Computed values

DFT-r2SCAN predicts that Si6Ge3CSn2 [No. 8] (remark: doubtful) has a mean density of states in a window of roughly ±0.4 eV centred on E_F of 0.093 states/eV per atom.
r2SCAN+D3(BJ) predicts that C substituting for N in AcN [P63mc] (1 in 24) has a mean density of states in a window of roughly ±0.4 eV centred on E_F of 0.191 states/eV per atom.
LAK predicts that neutral Sn_Ge in GeSi3C3Sn [No. 156] (cell size N_atoms = 32) has a mean density of states in a window of roughly ±0.4 eV centred on E_F of 0.126 states/eV per atom.
DFT-r2SCAN gives W_Nb in ordered Ta0.5Nb0.5C [No. 166] (1 of 7 replaced) a mean density of states in a window of roughly ±0.4 eV centred on E_F of 0.332 states/eV per atom.
r2SCAN+SOC predicts that lautite (CuAsS) has a mean density of states in a window of roughly ±0.4 eV centred on E_F of 0.071 states/eV per atom.
DFT-r2SCAN gives Sb substituting for Sn in SnGe3 [P3m1] (25% Sb) (remark: doubtful) a mean density of states in a window of roughly ±0.4 eV centred on E_F of 0.215 states/eV per atom.
DFT-PBE gives Sc8Al7Au [No. 65] (dopant pair: middle) a mean density of states in a window of roughly ±0.4 eV centred on E_F of 0.646 states/eV per atom and a defect pairing energy (negative when pairing is favourable) of 0.012 eV.
optB88-vdW gives ordered NbS1.5Se0.5 [No. 156] (remark: doubtful) a mean density of states in a window of roughly ±0.4 eV centred on E_F of 0.688 states/eV per atom.
DFT-r2SCAN gives As substituting for Sn in SnSi3 [C2/m] (1 in 8) a mean density of states in a window of roughly ±0.4 eV centred on E_F of 0.179 states/eV per atom.
revPBE+D3(BJ) predicts that Ge substituting for As in InBPAs [P3m1] (1 in 9) has a mean density of states in a window of roughly ±0.4 eV centred on E_F of 0.099 states/eV per atom.
DFT-r2SCAN predicts that neutral V_Sn in a sheet of TaSn2S5Se (cell size N_atoms = 36) has a mean density of states in a window of roughly ±0.4 eV centred on E_F of 0.073 states/eV per atom.
r2SCAN+SOC predicts that HfZr2Ti2N5 [C2/m] has a mean density of states in a window of roughly ±0.4 eV centred on E_F of 0.367 states/eV per atom.
DFT-PBEsol gives neutral V_Te in indium monotelluride-II (cell size N_atoms = 32) a mean density of states in a window of roughly ±0.4 eV centred on E_F of 0.390 states/eV per atom.
GFN1-xTB (tight binding) gives B substituting for C in Si3C [C2/m] (25% B) a mean density of states in a window of roughly ±0.4 eV centred on E_F of 0.179 states/eV per atom.
SCAN predicts that cubic zirconium mononitride has a mean density of states in a window of roughly ±0.4 eV centred on E_F of 0.304 states/eV per atom.
DFT (LDA) predicts that a 2D form of MoReS4 has a mean density of states in a window of roughly ±0.4 eV centred on E_F of 0.410 states/eV per atom.
revPBE gives CaZn2Sb2 [No. 164] a mean density of states in a window of roughly ±0.4 eV centred on E_F of 0.055 states/eV per atom.
DFT-PBEsol gives neutral Mg_Y (next to 12 Y) in MgY [No. 187] (cell size N_atoms = 24) a mean density of states in a window of roughly ±0.4 eV centred on E_F of 1.046 states/eV per atom.
DFT-PBEsol predicts that a 2D form of VCr2SeSTe4 (remark: not the ground state) has a mean density of states in a window of roughly ±0.4 eV centred on E_F of 0.648 states/eV per atom, a spin polarisation in the vicinity of the Fermi level of 1.43 %, a largest local spin magnetic moment μ_spin of 2.239 μB and a mixing energy relative to isostructural VCr2Se2Te4 and VCr2S2Te4 sheets of 9.984 meV/atom.
DFT-PBEsol predicts that ordered W0.75Mo0.25N [No. 31] has a mean density of states in a window of roughly ±0.4 eV centred on E_F of 0.482 states/eV per atom.
optB88-vdW gives Hf_Th in ThCr2Si2 [No. 139] (1 of 5 replaced) a mean density of states in a window of roughly ±0.4 eV centred on E_F of 0.827 states/eV per atom, a total magnetization of the cell of 0.001 μB and a largest local spin magnetic moment μ_spin of 2.061 μB.
DFT-r2SCAN gives orthorhombic nickel germanide [No. 62] a mean density of states in a window of roughly ±0.4 eV centred on E_F of 0.292 states/eV per atom.
PW91 gives Zr_Ta (site 1 of 2) in Ta4NbVC4 [No. 12] (dopant: Zr, 25%) a mean density of states in a window of roughly ±0.4 eV centred on E_F of 0.318 states/eV per atom.
LAK gives neutral Si_i in CaF2-type nickel disilicide (cell size N_atoms = 24) a mean density of states in a window of roughly ±0.4 eV centred on E_F of 0.301 states/eV per atom.